Computed values

amorphous HfO2 with 6.7 OH/nm², reaction [C2H2N3]* + HfCp(NMe2)3 → NMe2* + [C2H2N3]Hf(C5H5)(NMe2)2* (HfCp(NMe2)3 = (cyclopentadienyl)tris(dimethylamido)hafnium) at a full inhibitor layer of 1,2,4-triazole (bound by triazole + OH* → C2H2N3* + H2O; 4.2 per nm²), less one molecule per cell,, 1.19 nm² cell, gas at 10 Pa; transition-state theory on r²SCAN+rVV10 (remark: not checked against measurements; an unconfirmed saddle; one patch of a glass that a learned potential made; with estimated vibrations); log₁₀ of the Arrhenius prefactor for the surface reaction starting from the adsorbed state, in s⁻¹, at 250 °C: 9.2; log10(k/s⁻¹) from the adsorbed state at 250 °C: -5.0